Calculated properties

Task: estimate the ωB97M-V without VV10//ωB97X-D3(BJ) result for gaseous SbOCl2 (name: dichlorooxoantimony).
Answer: dipole moment 2.67 D

Q: What does PBE0-D3(BJ) give for gaseous LaCp3(OH2)?
A: The dipole moment is 3.11 D, the HOMO energy is -5.77 eV, the calculated HOMO-LUMO gap is 4.79 eV, the zero-point energy is 720.5 kJ/mol, the standard entropy at 298 K is 574 J/(mol K) and the harmonic wavenumber of the strongest infrared band is 779 cm-1.

Q: What does ωB97M-V without VV10//ωB97X-D3(BJ) give for gaseous Rh(PF3)3 (name: tris(trifluorophosphine)rhodium)?
A: The dipole moment is 1.36 D.

Task: estimate the ωB97M-V without VV10//ωB97X-D3(BJ) result for gaseous GaMe2(AsH3) (name: (arsine)dimethylgallium).
Answer: dipole moment 2.41 D

Q: What does ωB97M-V without VV10//ωB97X-D3(BJ) give for gaseous Mg(OMe) (name: methoxomagnesium)?
A: The dipole moment is 1.90 D.

Task: estimate the scalar-relativistic r2SCAN result for an isolated neutral Ru–Ba atom pair (most stable electronic state found, plus sign indicates excess positive charge on the Ba side).
Answer: dipole moment (0.8 Å apart) 3.88 D, dipole moment (0.9 Å apart) -2.43 D, dipole moment (1 Å apart) 1.80 D, dipole moment (1.1 Å apart) 0.82 D, dipole moment (1.2 Å apart) 0.08 D and dipole moment (1.3 Å apart) -0.01 D

Q: What does ωB97M-V without VV10//ωB97X-D3(BJ) give for gaseous BCl(OH2) (name: aquachloroboron)?
A: The dipole moment is 3.68 D.

Task: estimate the rev-vdW-DF2 result for gaseous Hf2Cl8, the dimer of HfCl4 (from the crystal with space group P2/c, 2 formula units per primitive cell).
Answer: dipole moment 0.00 D and lowest harmonic wavenumber 7 cm-1